HSE06 on r²SCAN geometries gives an In atom (neighbours O at 2.06, 2.12, 2.13 and 2.19 Å; H at 1.86 Å; nearest metal In at 3.16 Å; 1.86 Å from the defect) at interstitial H (charge -1; as H on metal; nearest metals In at 1.9 Å, In at 2.2 Å, Ga at 2.6 Å, Ga at 2.6 Å and Zn at 2.8 Å) in amorphous InGaZnO4 (remark: such values missed their lab check, which had only other elements; a learned potential made the glass; usually not the lowest form at this charge) a ¹¹⁵In C_Q of -194 MHz and an electric field gradient asymmetry parameter of 0.78.